DFT results

| Crystal | Space group | Case | Theory | Theoretical VBM–CBM gap [eV] |
|---|---|---|---|---|
| C12H4F4Br2O2 | P-1 | - | HSE06+D3(BJ) | 2.27 |
| C₃H₆N₈ | P-1, No. 2 | - | DSH | 7.01 |
| thortveitite-type Sc2Ge2O7 | C2/m | - | HLE16 | 4.32 |
| Tl2GeI4 | I4/mmm | on the lattice of Cs2GeI4 | GGA-PBEsol | 0.85 |